Simulation summary

TaMoCr₂C₂ (#6) was studied in LDA, where its E_f equals -0.2 eV per atom.
Within optPBE-vdW, HfVSi (#189) is found to have an E_f of -0.6 eV per atom.
Ti3VAu2 (Cm) was studied in GGA-PBEsol, where its E_f equals -0.2 eV per atom.
Within GGA-PBEsol, Ca₂CdO₃ (#164) is found to have an E_f of -2.4 eV per atom.
TaCoNi (#63) was studied in r2SCAN+rVV10, where its E_f equals -0.2 eV per atom.
Within vdW-DF2, K₃RhO₄ (#139) (remark: doubtful: it includes the strain energy of another functional's geometry) is found to have an E_f of -1.4 eV per atom.
AgRu (#123) was studied in AM05, where its E_f equals 0.7 eV per atom.
Within GGA-PBEsol, Pb₃CGe₂ (#115) is found to have an E_f of 0.8 eV per atom.
Ba₂SbBr (#166) was studied in AM05 (remark: doubtful: it includes the strain energy of another functional's geometry), where its E_f equals -1.5 eV per atom.
B₅PAs₄ (#160) was studied in SevenNet-l3i5 (machine-learned potential), where its E_f equals -0.1 eV per atom.
Cu₂ZnTiS₂Se₂ (#42) was studied in GGA-PBEsol, where its E_f equals -0.7 eV per atom.
CsRbCu4Cl4I2 (Pm) was studied in HSE, where its E_f equals -1.1 eV per atom.
Within PET-MAD-S 1.6 (machine-learned potential), CsCdGaP2 (C2/m) is found to have an E_f of -0.4 eV per atom.
HfTiPd₂Ge₄ (#99) was studied in MACE-MPA-0 (machine-learned potential), where its E_f equals -0.5 eV per atom.
AgCuBi (#139) was studied in PBEsol+D3(BJ), where its E_f equals 0.1 eV per atom.
Within LDA, C₁₁H₂₀P₂O₃ (#1) (remark: doubtful: it includes the strain energy of another functional's geometry) is found to have an E_f of -0.3 eV per atom.
MnCoGe (#189) was studied in GGA-PBEsol, where its E_f equals -0.2 eV per atom.
Within MACE-MPA-0 (machine-learned potential), VW₃S₃Se₅ (#156) (remark: doubtful: it includes the strain energy of another functional's geometry) is found to have an E_f of -0.6 eV per atom.
Within rVV10, C₁₈H₁₀Se₂ (#14) is found to have an E_f of 0.0 eV per atom.
WAu3 (Pmmn) was studied in HSE, where its E_f equals 0.6 eV per atom.
Within GGA-PBEsol, Sn₄SSeTe₂ (#12) is found to have an E_f of -0.4 eV per atom.
LiMgRh₈Zn₂Ga₄ (#139) was studied in GGA-PBEsol, where its E_f equals -0.6 eV per atom.
Within RPA@PBEsol, linzhiite (iron disilicide) (remark: doubtful: it includes the strain energy of another functional's geometry) is found to have an E_f of -0.3 eV per atom. As measured, it has a formation enthalpy of -77.8 kJ/mol (tetragonal).
Within r²SCAN, Ba₂CaUO₆ (#225) is found to have an E_f of -3.4 eV per atom. As measured, Ba2CaUO6 (perovskite type) has a formation enthalpy of -3295.8 kJ/mol (298.15 K, solution calorimetry).